According to r²SCAN+U, monoclinic Cu₁₆Gd₇O₃₂Ta (P2, No. 3) has a shear modulus of 69 GPa and a Young's modulus (Y) of 183 GPa. At the r²SCAN+rVV10 level, NaFe2(AsO4)(SO4)2 (P-1) shows a density of 3.40 g/cm³, a ΔE vs. competing phases of 20 meV per atom and a cohesion energy of 4.64 eV per atom.